DFT results

Formula & Symmetry & System & Method & Result & measured \\
\hline
trigonal Pt$_3$Ir$_2$Co$_5$ & P3m1 & ε$_{biax}$ = +2.25% in the (0001) plane & PBEsol+DMFT & computed bandgap energy 0.0 eV & - \\
Ge & P43212 & +1% biaxial strain in the (001) plane & DFT-r2SCAN & harmonic mean of the directional hole effective masses 0.286 m0 & unstrained Ge (Fd-3m): hole mass 0.3 m_e (298 K) \\